Compound	Case	Theory	Remark	Result
α-cristobalite SiO2(101) with 4.9 single silanols per nm²	those unreacted O-H bonds that were held in place (5 per cell) around the step O-H* + Hf(MeCp)2Me(OMe) → O-Hf(MeCp)Me(OMe)* + MeCpH, 1.6 nm² cell	finite-field PBEsol	not checked against measurements; each bond is taken as a local mode	summed infrared intensity of their stretches (before the step, field normal to the surface) 35 km/mol
β-Si3N4(0001) functionalized with NH2 at 6.0/nm² and NH at 6.0/nm²	those unreacted N-H bonds that were held in place (21 per cell) around the step N-H* + RuCp2 → N-Ru(C5H5)* + CpH, lateral cell size 1.5 nm²	finite-field PBEsol	not checked against measurements; each bond is taken as a local mode	summed infrared intensity of their stretches (before the step, field normal to the surface) 231 km/mol
otherwise H-terminated Si(110)	those unreacted Si-H bonds that were held in place (7 per cell) around the step Br* + H* → HBr(g) (at two bonded surface atoms (Ge-Br and Ge-H)), lateral cell size 1.3 nm²	finite-field PBEsol	not checked against measurements; each bond is taken as a local mode	summed infrared intensity of their stretches (before the step, field normal to the surface) 40 km/mol
amorphous InGaZnO4 surface model (OH coverage = 6.9 nm⁻²)	those unreacted O-H bonds that were held in place (2 per cell) around the step O-H* + O-SiH2(NEt2)* → (O)2SiH2* + HNEt2 (earlier: SiH2(NEt2)2 binds at O-H and loses NEt2 as HNEt2), lateral cell size 1.2 nm²	finite-field PBEsol	not checked against measurements; one small patch, and a learned potential made the glass; the product may have lower forms; each bond is taken as a local mode	summed infrared intensity of their stretches (after the step, field normal to the surface) 42 km/mol